Computed values

* aragonite calcium carbonate in Pnma, no. 62: DFT (r2SCAN) ΔEf -2.43 eV per atom; vs experiment: formation enthalpy -1207 kJ/mol, or -2.502 eV/atom (orthorhombic)
* fcc yttrium in Fm-3m, no. 225: DFT (r2SCAN) ΔEf 0.09 eV per atom